DFT results

We ran PBE0-D3(BJ) on the gas-phase reaction TeH(NiPr2) → TeH + NiPr2 and found that its Te-L bond length in the reactant (L = leaving ligand, bound through N) is 2.009 Å, its summed Wiberg-Mayer bond order to the departing ligand is 0.92, its relaxed force constant of the dissociating bond is 265 N/m, its QTAIM charge of the leaving ligand in the reactant is -0.42 e and its unrelaxed electronic dissociation energy is 212 kJ mol⁻¹.
When the gas-phase reaction TeH(hmds) → TeH + hmds (hmds: bis(trimethylsilyl)amido) is calculated with PBE0-D3(BJ), the Te-L bond length in the reactant (L = leaving ligand, bound through N) is 2.028 Å, the summed Wiberg-Mayer bond order to the departing ligand is 0.91, the relaxed force constant of the dissociating bond is 277 N/m, the QTAIM charge of the leaving ligand in the reactant is -0.44 e and the unrelaxed electronic dissociation energy is 265 kJ mol⁻¹.